amorphous In-Ga-Zn-O (In:Ga:Zn = 1:3:2), In atom (bonded to 6 O; 3.47 Å from the defect) at an O vacancy holding one H (charge +1; as H on metal; the missing O was bonded to 2 Ga and 1 Zn; nearest metals Ga at 1.7 Å, Zn at 1.9 Å, Ga at 2.1 Å, Ga at 2.9 Å and In at 3.5 Å) by LAK on r2SCAN geometries (remark: such values missed their lab check, which had only other elements; a learned potential made the glass) => ¹¹⁵In quadrupolar coupling constant C_Q 303 MHz
Pt(CH3)2 + N2O → PtO(CH3)2 + N2 (O transfer, gas phase) by ωB97X-D3(BJ) => ΔS‡ (298 K, 1 bar, singlet path, vs. separated reactants) -126.0 J/(mol K), ΔE_ZPE (singlet TS minus separated reactants) -5.5 kJ/mol
gaseous BCl2(OSiH3), name: dichloro(siloxy)borane by CCSD(T)//ωB97X-D3(BJ) (remark: not checked against measurements; the ion is at best metastable) => adiabatic electron affinity -0.01 eV, negative-ion vertical detachment energy 1.66 eV
N_O defect in a-In-Zn-O (In/Zn = 2/1), EF = EC, relative to ½N2 and ½O2, O site with In neighbors at 2.05, 2.10, 2.20 and 2.34 Å in the pristine host by DFT-HSE06 (remark: a learned potential made the glass; not checked against measurements, and a related check on crystals missed; a single hole may be bound too weakly; one site in one model) => E^f (q = 0) 5.16 eV
reduced-density amorphous InGaZnO4 (ρ = 5.24 g cm⁻³), O atom (bonded to 2 In and 1 Ga; 3.68 Å from the defect) at an O vacancy (charge +2; the missing O was bonded to 3 In and 1 Zn; nearest metals In at 2.4 Å, In at 2.6 Å, Zn at 2.8 Å, In at 3.2 Å and Zn at 3.3 Å) by DFT-r2SCAN (remark: not checked against measurements; a learned potential made the glass; includes a lasting rearrangement of the glass; without the cell's charged background, about 0.2 eV higher per unit of positive charge; with the core hole its sign may differ) => initial-state contribution to the O 1s binding energy shift from the average over O atoms in the defect-free film 0.32 eV, defect-induced initial-state shift in the O 1s binding energy of the same atom 0.07 eV
Mo(NH3)(CO)5 adsorbed on the Mo/N-terminated (001) surface of β-Mo2N by RPBE//rev-vdW-DF2 (remark: the same calculation in rev-vdW-DF2 missed its lab check) => ΔEf (vs. Mo(s), CH4(g), H2O(g), NH3(g), H2(g)) 8.35 eV
pyrite-type RhSe2 in Pa-3, r2SCAN structure by r2SCAN + SOC => Fermi velocity averaged over the Fermi surface 4.06 ×10⁵ m/s
InAs:Bi (F-43m, N_Bi = 5.6×10²⁰ cm⁻³, 3.12% of As sites), periodically repeated neutral impurity, at the pure host's r2SCAN+rVV10 lattice constants, SOC not included by HSE06 on r2SCAN geometries (remark: not checked against measurements) => M_rms·V_cell for dopant scattering of electrons (q = 0.90 Å⁻¹, states 1.27 eV from Ec) 60 eV Å³
SiF3(a) → SiF2(a) + F(a) on the W(110) facet by harmonic transition-state theory on optB88-vdW//rev-vdW-DF2 (remark: the same calculation in rev-vdW-DF2 missed its lab check on barriers) => log10 of the rate constant of the forward reaction in s⁻¹ at 200 °C 6.4, log10 of the rate constant of the forward reaction in s⁻¹ at 300 °C 7.5, log10 of the rate constant of the forward reaction in s⁻¹ at 400 °C 8.3, log10 of the reverse rate constant in s⁻¹ at 300 °C, per site at unit coverages 9.7
4H-SiC (P63mc) doped with tin to 1.0×10²¹ cm⁻³ (2.08% of the silicon sites), ordered array of neutral impurities on hexagonal (h) sites, 4 nearest-neighbor C, pure host's r2SCAN lattice, local symmetry 3m, spin-orbit coupling neglected by HSE06 on r2SCAN geometries (remark: not checked against measurements; another form is close in energy, and other methods may prefer it) => energy shift of the top of the valence band on doping, with the cores of the host atoms lined up 0.001 eV, valence-band-edge spectral weight after doping 97 %, Sn contribution to the valence band maximum 1.5 %, CBM shift upon doping, with host-core alignment 0.011 eV, spectral weight retained by the conduction band edge 98 %, Sn character at the bottom of the conduction band 1.9 %
zinc-doped Hf0.5Zr0.5O2 in the polar Pca2_1 phase, Zn on 3.12% of cation sites with compensating V_O on 1.56% of O sites, (111)-oriented film at 0% biaxial strain, single Zr16Hf15ZnO63 special quasirandom structure by r2SCAN+rVV10 (remark: not checked against measurements) => mean static dielectric constant at fixed strain 23.1, clamped out-of-plane dielectric constant of the film (static) 23.2, ⟨ε∞⟩ 4.86, static dielectric constant along the long a axis at fixed strain 19.9, ε22^S (static) 24.5, polar-axis (c) static dielectric constant, strain-clamped 24.9
CH3NCH2 on N-terminated ε-TaN(10-11) by detailed balance with unit sticking on r2SCAN+rVV10//rev-vdW-DF2 (remark: the same calculation in rev-vdW-DF2 missed its lab check on binding energies) => log10(k_des/s⁻¹) at 200 °C -19.5, log10(k_des/s⁻¹) at 300 °C -13.0, log10(k_des/s⁻¹) at 400 °C -8.4
monoclinic HfO2 in P21/c, Mg on Hf's site next to a vacancy of O, charge -1, spin 1/2, on the O site with 3 Hf at a mean 2.08 Å, about C1 symmetry, nucleus: Mg with 6 O at 2.03 to 2.33 Å, part of the defect, 4.15 Å from the atom with the most spin by DFT-HSE06 (remark: the isotropic part lacks core polarization) => principal value of A(²⁵Mg) with the lowest magnitude -3.14 MHz, magnesium-25 hyperfine interaction along the principal axis of second-strongest coupling -3.15 MHz, largest-magnitude ²⁵Mg A-tensor eigenvalue -4.52 MHz
gas-phase ion-pair formation e⁻ + SiPh → Si⁺ + Ph⁻ + e⁻ by PBE0-D3(BJ)//ωB97X-D3(BJ) (remark: not checked against measurements) => thermodynamic energy threshold E_thr at 0 K 10.81 eV
B-Nb2O5 in C2/c, interstitial Cl by DD-RSH-CAM (remark: a lower state may be missing; an unsure finite-size correction; this method missed its lab check) => (5+/+) defect level above the top of the valence band 2.10 eV, (5+/+) defect level below the bottom of the conduction band 2.87 eV
β-Si3N4, carbon at the silicon position, charge 0, atom: N with 3 Si at 1.72 to 1.73 Å, 3.2 Å from the defect by PBEsol ΔSCF on r2SCAN geometries (remark: such values missed their lab check) => N 1s XPS chemical shift vs. the equivalent site in the defect-free crystal -0.12 eV, N 1s core-level shift with respect to the site-averaged pristine bulk value -0.03 eV
hydroxylated monoclinic ZrO2(-111), with 4.5 bridging OH per nm², reaction O-H* + MoCp2H2 → O-MoH(C5H5)2* + H2 (MoCp2H2 = bis(cyclopentadienyl)dihydridomolybdenum), 1.33 nm² cell by optB88-vdW//r2SCAN+rVV10 (remark: not checked against measurements) => reaction energy from the separated reactants to the adsorbed products -0.94 eV, overall energy change of reaction from isolated reactants to isolated products -0.79 eV, energy cost of desorbing the volatile by-product 0.15 eV
one added water molecule (whole or as two hydroxyls) in amorphous In-Ga oxide (In:Ga = 2:1), at a site beside a void where it rests at charge 0 as two hydroxyls, with O bonded to In at 2.16 Å, In at 2.20 Å, In at 2.46 Å, and O bonded to Ga at 2.07 Å, Ga at 2.09 Å, In at 2.38 Å, Fermi level at the conduction band minimum, against water vapour by HISS (remark: a learned potential made the glass; not checked against measurements, and a related check on crystals missed; without dispersion; one site in one model) => E^f (q = 0) -1.51 eV
NiSi2 in Fm-3m, Rh on Ni's site by DFT-r2SCAN (remark: not checked against measurements) => triply degenerate eigenvalue of the elastic dipole tensor (> 0 for dilatation of the crystal) 5.1 eV
3C-SiC in F-43m, nickel at the silicon position, energetically preferred configuration in each charge state by DFT-HSE06 (remark: not checked against measurements) => relaxation volume at charge +1, Fermi level at the top of the valence band 0.6 Å3, relaxation volume (charge state +1, electron reservoir at the CBM) 0.2 Å3, dE_f/dε_∥ ((001) biaxial strain, tension positive, charge state +1, EF = E_VBM) -12 meV/%, strain derivative of the defect formation energy for uniaxial stress along [110] (tensile strain positive), charge state +1, EF at the VBM, minimum over defect orientations -32 meV/%, formation energy change per unit tensile strain under [110] uniaxial stress, highest value over orientations, q = +1, EF at the valence band maximum 19 meV/%
MeCpH adsorbed on Ir(211), MeCpH: 1-methylcyclopentadiene by rev-vdW-DF2 => nearest surface Ir distance from adsorbate C 2.15 Å, longest intra-adsorbate C-C bond length 1.53 Å
wurtzite ZnO in P63mc, Al on Zn's site next to a vacancy of Zn, in its lowest form at each charge by DD-r2SCAN (remark: not checked against measurements) => lowest principal value of the elastic dipole tensor for q = -1, EF = E_VBM (positive = expansive) -4.0 eV, second-largest principal value of the elastic dipole tensor Pij at q = -1 with the Fermi level at the valence band edge (positive sign for expansion) -3.3 eV, largest principal elastic dipole component, q = -1, Fermi level referenced to and set at the VBM (positive sign for lattice dilation) -1.9 eV
gas-phase dissociative electron attachment e⁻ + BCl2(NMe3) → BCl2⁻ + NMe3 by ωB97M-V//ωB97X-D3(BJ) (remark: not checked against measurements) => thermodynamic energy threshold E_thr at 0 K 0.00 eV
clean ruthenium (0001) surface, reaction [C4H9S]* + AlMe2(OiPr) → Me* + [C4H9S]AlMe(OiPr) (AlMe2(OiPr) = isopropoxodimethylaluminium) at a full inhibitor layer of butanethiol (bound by BuSH → C4H9S* + ½ H2; 5.7 per nm²), 1.57 nm² surface unit cell, gas-phase pressure of 10 Pa by transition-state theory on r2SCAN+rVV10 (remark: not checked against measurements; from a constrained structure, not a true saddle; with estimated vibrations) => base-10 logarithm of the per-site net rate in s⁻¹ at 150 °C, assuming no competing reactions -22.7, base-10 logarithm of the per-site net rate in s⁻¹ at 250 °C, assuming no competing reactions -18.8, base-10 logarithm of the per-site net rate in s⁻¹ at 350 °C, assuming no competing reactions -16.2
amorphous HfO2 between TiN(001) electrodes, Ti atom (bonded to 1 O at 2.05 Å and 5 N at 2.08 to 2.12 Å; bonded to the added O; 2.1 Å into the electrode from the electrode's outer plane) at O on N's site (in the electrode's outer plane) in a stack by PBEsol ΔSCF on r2SCAN geometries (remark: atoms' shifts narrowly missed their lab check; one small model of the interface; the stack has a lower, rebuilt form) => EB(Ti 2p3/2) relative to EF, calibrated to one measured peak 455.64 eV, Ti 2p XPS chemical shift from the mean line of the electrode interior in the defect-free stack 0.03 eV, initial-state contribution to the Ti 2p core-level shift relative to the mean line position inside the electrode without the defect 0.09 eV, contribution of final-state effects to the titanium 2p XPS shift from the mean peak position inside the electrode of the defect-free system -0.06 eV
organosilicate glass (SiCOH) with two methyl groups to three Si (modelled as Si27C18O45H54), reaction Si-CH3 + HF → Si-F + CH4 of one molecule with one Si-CH3 bond, at one 1.83 Å bond picked as typical, with the attacked Si bonded to 3 O and 1 C, and the leaving C to 3 H and 1 Si at angles of 110°, 110° and 113° to the bond, at the transition state by r2SCAN+rVV10 (remark: the glass is a bond-switching model) => partial-Hessian imaginary frequency (remaining host atoms fixed) 633 cm⁻¹, r(Si_attacked–C_leaving) 2.06 Å, internuclear distance r between the attacked silicon and the fluorine of the attacking molecule 1.97 Å, distance between the attacking molecule's fluorine and the transferring hydrogen 1.26 Å, d(C_leaving–H_transferred) 1.28 Å
free pair of neutral bromine and yttrium atoms, lowest electronic state found, interaction energy divided by the bare nuclear Coulomb repulsion by scalar-relativistic r2SCAN (remark: not checked against measurements) => φ(r = 1.3 Å) 0.00370, φ(r = 1.4 Å) 0.00271, φ(r = 1.5 Å) 0.00189, φ(r = 1.6 Å) 0.00125, φ(r = 1.8 Å) 0.000389, φ(r = 2 Å) -0.000116
an isolated pair of neutral Nb and Ag atoms, lowest electronic state found, relative to the separate atoms by scalar-relativistic PBE0 (remark: not checked against measurements) => interaction energy ΔE_int at 1.3 Å 52.97 eV, interaction energy ΔE_int at 1.4 Å 34.51 eV, interaction energy ΔE_int at 1.5 Å 22.47 eV, interaction energy ΔE_int at 1.6 Å 14.57 eV, interaction energy ΔE_int at 1.8 Å 5.749 eV, interaction energy ΔE_int at 2 Å 1.736 eV
the gas-phase dissociative electron attachment e⁻ + CI4 → CI3⁻ + I by ωB97M-V//ωB97X-D3(BJ) (remark: not checked against measurements) => thermodynamic energy threshold E_thr at 0 K -0.83 eV
reaction 1/2 [Sc(N(CH3)2)3]2(g) + 3 AlH3(N(CH3)3)(g) → Al3Sc(s) + 3 N(CH3)3(g) + 3 HCN(g) + 6 H2(g) + 3 CH4(g) by ωB97M(2) with measured sublimation enthalpies and rev-vdW-DF2's formation energy of the solid (remark: the same calculation in ωB97M-V missed its lab check) => 298 K reaction enthalpy 3.27 eV
slab of Si(110) whose top-layer atoms are each capped with one H, etch step (*Si)(*SiH)2SiH + H(g) → (*SiH)2SiH2 + *Si• (H• breaking the Si-Si back bond), supercell cross-section 1.25 nm² by HSE06-D3(BJ)//r2SCAN+rVV10 (remark: its k-points omit Γ, so the gap may be too wide) => computed pre-reaction bandgap of the thin slab with surface states 2.51 eV, slab valence band maximum (VBM) including surface states, relative to vacuum, before reaction -5.54 eV, pre-reaction lowest unoccupied energy level of the slab with respect to vacuum -3.03 eV, computed Eg of the thin slab with adsorbed products, surface states included 1.48 eV
VN in P-6m2, ruthenium at the nitrogen position by DFT-r2SCAN (remark: not checked against measurements) => Ru impurity formation energy, referenced to bulk Ru and N2 9.81 eV